Computed values

We ran RPA@r2SCAN on ordered Hf$_{0.5}$Ti$_{0.5}$Si [C2, monoclinic] and found that its mixing energy relative to TiSi and HfSi in the Cmcm structure is 22.68 meV/atom.